DFT results

When HfSiN<sub>2</sub> (#123) is calculated with r²SCAN+rVV10, the density of states within about 0.2 eV of the Fermi energy is 0.378 states/eV per atom and the ⟨v<sub>F</sub>⟩ is 7.713 10⁵ m/s.
When HgSbSe<sub>2</sub> (#166) (in the unit cell of HgSbS<sub>2</sub>) is calculated with GGA-PBE, the mean NN distance is 2.868 Å and the mean bond length between the Se site and its 6 nearest neighbours is 2.881 Å.
We ran PBE+D3(BJ) on Sn4S3Se5 (P3m1) and found that its density of states within about 0.4 eV of the Fermi energy is 0.385 states/eV per atom.
We ran r²SCAN on BAlN<sub>2</sub> (#156) and found that its average volume per atom is 8 Å3/atom.